First-principles data

Calculations on a complex of a Sc-on-Ga substitution and a Li-on-Ga substitution in wurtzite GaN (#186) (charge 0, spin 1, about Cs symmetry, nucleus: Ga with 4 N at 1.93 to 1.95 Å, 1.95 Å from the atom with the most spin, mean of 2 alike) with DD-PBE0 on HSE06 geometries (remark: the isotropic part lacks core polarization) yield an isotropic hf interaction constant a of ⁶⁹Ga of -48.7 MHz and a ⁶⁹Ga anisotropic hyperfine parameter b (A∥ = a + 2b) of 0.72 MHz.